Computed values

melt-quenched amorphous Ta15.5Ti7.4La4.6Nb3.4O69; DFT (r2SCAN) (remark: a learned potential made the glass); DC dielectric constant: 22.6
melt-quenched amorphous SiC0.469N0.094 (density 2.650 g/cm³); r2SCAN+rVV10 (remark: a learned potential made the glass); elastic modulus: 203 GPa; mean bond distance: 2.047 angstrom; energy of formation: 0.101 eV atom⁻¹; scalar pressure: -4.9 GPa
amorphous tungsten-iridium-boron (55 at.% W, 10 at.% Ir and 35 at.% B); DFT (r2SCAN) (remark: a learned potential made the glass); mass density (ρ): 16.41 g/cm³; average coordination number: 11.4; mean bond distance: 2.600 angstrom; energy of formation: 0.0325 eV atom⁻¹
melt-quenched amorphous Si28Ba15.1O28.4N28.4; r2SCAN with HSE06's shift (remark: a learned potential made the glass); calculated optical band gap Eg from the Tauc plot: 4.18 eV; index of refraction at 633 nm: 1.851
amorphous Pb10Te90 oxide; DFT (r2SCAN) (remark: a learned potential made the glass); DC dielectric constant: 25.0
melt-quenched amorphous GeSb4Se5; r2SCAN+rVV10 (remark: a learned potential made the glass); mass density (ρ): 5.172 g/cm³; elastic modulus: 19.5 GPa; average coordination number: 2.68; mean bond distance: 2.637 angstrom; energy of formation: -0.125 eV atom⁻¹
melt-quenched amorphous Si0.2B0.435N0.365:H (15 at.% H, density 2.636 g/cm³); r2SCAN with HSE06's shift (remark: a learned potential made the glass; this method failed a lab check: refractive index); index of refraction at 633 nm: 2.948
melt-quenched amorphous Si31.4B2.4O66.3; r2SCAN+rVV10 (remark: a learned potential made the glass); mass density (ρ): 2.191 g/cm³; elastic modulus: 62.9 GPa; mean cation coordination number: 3.94; mean bond distance: 1.606 angstrom; energy of formation: -2.94 eV atom⁻¹
melt-quenched amorphous SiB0.8C1.4N0.8 (density 2.934 g/cm³); r2SCAN with HSE06's shift (remark: a learned potential made the glass; this method failed a lab check: refractive index); index of refraction at 633 nm: 2.637
melt-quenched amorphous Si27.4Zr3.1B2.1Ca1.7O65.8; DFT (r2SCAN) (remark: a learned potential made the glass); DC dielectric constant: 4.83
melt-quenched amorphous Zn16.5Si11W7.3Ga1.8O63.3; DFT (r2SCAN) (remark: a learned potential made the glass); DC dielectric constant: 8.62
amorphous Zn55Ga25W20 oxide; DFT (r2SCAN) (remark: a learned potential made the glass); DC dielectric constant: 12.0
amorphous cobalt-zirconium-tantalum-iron (63 at.% Co, 14 at.% Zr, 12 at.% Ta and 11 at.% Fe); DFT (r2SCAN) (remark: a learned potential made the glass); mass density (ρ): 9.691 g/cm³; mean bond distance: 2.667 angstrom; energy of formation: -0.00514 eV atom⁻¹
melt-quenched amorphous Si22.4La13.1O64.5; DFT (r2SCAN) (remark: a learned potential made the glass); DC dielectric constant: 10.7
melt-quenched amorphous B0.423C0.154N0.423:H (48 at.% H, density 2.335 g/cm³); DFT (r2SCAN) (remark: a learned potential made the glass); DC dielectric constant: 6.15
melt-quenched amorphous Si19.9B12.9Mg4.1O63.2; DFT (r2SCAN) (remark: a learned potential made the glass); DC dielectric constant: 4.21